Crystal & System & Method & Remark & Result \\
\hline
a-In-Ga-O (cation ratio In:Ga = 2:1) & In atom (bonded to 6 O; 2.76 Å from the defect) at interstitial H (charge -1; as a hydroxyl; nearest metals In at 2.1 Å, In at 2.4 Å, In at 2.4 Å, In at 2.7 Å and In at 2.8 Å) & LAK on r²SCAN geometries & such values missed their lab check, which had only other elements; a learned potential made the glass; the structure isn't a minimum in HSE06; it may ionize in a larger cell; metals trap two of the electrons, and in HSE06 such forms are almost never as stable as charge +1 & ¹¹⁵In C_Q 129 MHz \\
amorphous In-Zn oxide (In:Zn = 2:1) & In atom (bonded to 6 O; 3.93 Å from the defect) at an O vacancy (charge 0; the missing O was bonded to 3 In; nearest metals In at 1.7 Å, In at 2.1 Å, In at 3.4 Å, In at 3.6 Å and In at 3.8 Å) & DFT (r2SCAN) & such values missed their lab check, which had only other elements; a learned potential made the glass; it may ionize in a larger cell & ¹¹⁵In C_Q -191 MHz; EFG asymmetry parameter η 0.82 \\